Computed values

Task: estimate the r2SCAN result for Nb2PtAl3 (space group Cmmm).
Answer: lowest optical-branch frequency at the BZ center (negative for an imaginary mode) 72.97 1/cm

Q: What does HSE06 give for Ga2Sb (space group P6_3/mmc) (+2.4% axial strain in the [0001] direction)?
A: The lowest optical-branch frequency at the BZ center (negative for an imaginary mode) is -37.98 1/cm.

Q: What does PET-OMat-S (machine-learned potential) give for BeHg2ZnTe4 (space group R3m)?
A: The lowest optical-branch frequency at the BZ center (negative for an imaginary mode) is 19.58 1/cm.

Task: estimate the PBEsol result for HfZrB4 (space group P6/mmm).
Answer: lowest optical-branch frequency at the BZ center (negative for an imaginary mode) 186.6 1/cm, phonon-limited in-plane resistivity ρab at room temperature 4.478 μΩ-cm, λ 0.118 and mean free path of electrons at room temperature 49.28 nm

Task: estimate the PET-OMAD-S (machine-learned potential) result for La3SbAs2 (space group Immm).
Answer: lowest optical-branch frequency at the BZ center (negative for an imaginary mode) 27.06 1/cm

Q: What does r2SCAN give for Ca2MnO3 (space group Immm) (fixed Ca2CuO3 cell)?
A: The lowest optical-branch frequency at the BZ center (negative for an imaginary mode) is 180.4 1/cm.

Task: estimate the EAM (force field) result for Co4PtNi (space group P6/mmm) (under 12 GPa pressure).
Answer: lowest optical-branch frequency at the BZ center (negative for an imaginary mode) -103.5 1/cm

Task: estimate the PET-OMAD-S (machine-learned potential) result for ZrAg2In (space group P4mm).
Answer: lowest optical-branch frequency at the BZ center (negative for an imaginary mode) 87.70 1/cm

Task: estimate the PBEsol result for K2CaSn2S4 (space group C2/m) ((100)-plane biaxial strain: +2.4%).
Answer: lowest optical-branch frequency at the BZ center (negative for an imaginary mode) 28.23 1/cm

Task: estimate the r2SCAN result for WFe3Si2 (space group P4/mmm) (+1.5% [100] uniaxial strain, lateral dimensions fixed).
Answer: lowest optical-branch frequency at the BZ center (negative for an imaginary mode) 126.6 1/cm

Q: What does rev-vdW-DF2 give for LaPtI (space group P-3m1) ((0001)-plane biaxial strain: +1.5%)?
A: The lowest optical-branch frequency at the BZ center (negative for an imaginary mode) is 43.13 1/cm.

Task: estimate the optB88-vdW result for gallium niobate (space group F-43m).
Answer: lowest optical-branch frequency at the BZ center (negative for an imaginary mode) -69.28 1/cm

Task: estimate the PET-OMat-S (machine-learned potential) result for Ta5Rh (space group P4/mmm) ((001)-plane biaxial strain: -2%).
Answer: lowest optical-branch frequency at the BZ center (negative for an imaginary mode) 70.97 1/cm

Task: estimate the optB88-vdW result for marcasite-type ruthenium dinitride.
Answer: lowest optical-branch frequency at the BZ center (negative for an imaginary mode) 183.9 1/cm

Task: estimate the MACE-MPA-0 (machine-learned potential) result for Cd3Mn3Se4Te2 (space group P3m1) (remark: not the ground state).
Answer: lowest optical-branch frequency at the BZ center (negative for an imaginary mode) 21.27 1/cm

Task: estimate the PBEsol result for Sr2As2O2S3 (space group C2/m).
Answer: lowest optical-branch frequency at the BZ center (negative for an imaginary mode) -124.5 1/cm, average high-frequency dielectric constant 9.736 and orientationally averaged refractive index in the long-wavelength limit 3.120

Task: estimate the PBEsol result for Cd2Zn4SeS5 (space group P1) (+2% axial strain in the [001] direction).
Answer: lowest optical-branch frequency at the BZ center (negative for an imaginary mode) 50.56 1/cm, average high-frequency dielectric constant 6.459 and orientationally averaged refractive index in the long-wavelength limit 2.542

Q: What does PBEsol give for chalcopyrite MgSiAs2 (space group I-42d) (-3% biaxial strain in the (110) plane)?
A: The lowest optical-branch frequency at the BZ center (negative for an imaginary mode) is 62.63 1/cm, the Tr(κL)/3 at room temperature is 7.263 W m⁻¹ K⁻¹, the lattice thermal conductivity perpendicular to the c axis at room temperature is 7.660 W m⁻¹ K⁻¹, the lattice thermal conductivity in the c direction at room temperature is 6.470 W m⁻¹ K⁻¹ and the Tr(κL)/3 at room temperature with zero isotopic mass variance is 7.334 W m⁻¹ K⁻¹.

Task: estimate the r2SCAN result for LuTaO4 (space group P2/c) (+0.8% uniaxial strain along [010]).
Answer: lowest optical-branch frequency at the BZ center (negative for an imaginary mode) 87.37 1/cm

Task: estimate the r2SCAN result for MgSn2S2Se (space group Immm).
Answer: lowest optical-branch frequency at the BZ center (negative for an imaginary mode) -103.2 1/cm

Task: estimate the GAM result for Rh3Ir (space group Pm-3m) (+1.5% axial strain in the [001] direction).
Answer: lowest optical-branch frequency at the BZ center (negative for an imaginary mode) 163.3 1/cm

Task: estimate the r2SCAN result for ordered K0.5Na0.5ZnP (space group P4mm).
Answer: lowest optical-branch frequency at the BZ center (negative for an imaginary mode) 105.0 1/cm

Q: What does r²SCAN+D3(BJ) give for ordered PtS0.6SeTe0.4 (space group P3m1) ((0001)-plane biaxial strain: -3%)?
A: The lowest optical-branch frequency at the BZ center (negative for an imaginary mode) is 10.60 1/cm.

Task: estimate the LDA result for NiS2 (space group P-3m1) (remark: doubtful: it relaxed to a cell whose proportions differ from the given one's by over 8%).
Answer: lowest optical-branch frequency at the BZ center (negative for an imaginary mode) 219.0 1/cm